Simulation summary

orthorhombic B$_{4}$ErV [Pbam, No. 55] was studied in DFT-r2SCAN, where its mean atoms-in-molecules (AIM) charge on Er equals 1.66 e, its mean atoms-in-molecules (AIM) charge on V equals 1.13 e and its mean atoms-in-molecules (AIM) charge on B equals -0.70 e.

tetragonal Ca$_{2}$GeRh$_{2}$Si [P4mm, No. 99] was studied in DFT-r2SCAN, where its mean atoms-in-molecules (AIM) charge on Ca equals 1.33 e, its mean atoms-in-molecules (AIM) charge on Rh equals -0.88 e, its mean atoms-in-molecules (AIM) charge on Ge equals -0.68 e and its mean atoms-in-molecules (AIM) charge on Si equals -0.21 e.

Ba5Re3O15Cl [P63cm] was studied in DFT-r2SCAN, where its mean atoms-in-molecules (AIM) charge on Ba equals 1.67 e, its mean atoms-in-molecules (AIM) charge on Re equals 2.97 e, its mean atoms-in-molecules (AIM) charge on O equals -1.10 e and its mean atoms-in-molecules (AIM) charge on Cl equals -0.83 e.

Within r²SCAN+U, triclinic CrO$_{8}$S$_{2}$ [P1, No. 1] is found to have a mean atoms-in-molecules (AIM) charge on Cr of 2.14 e, a mean atoms-in-molecules (AIM) charge on S of 4.09 e and a mean atoms-in-molecules (AIM) charge on O of -1.29 e.